Calculated properties

Ho₃ScO₆ (R3̄)
functional: DFT-r2SCAN
rms displacement along one axis at 298 K (Ho): 0.061 Å
rms displacement along one axis at 298 K (Sc): 0.064 Å
rms displacement along one axis at 298 K (O): 0.074 Å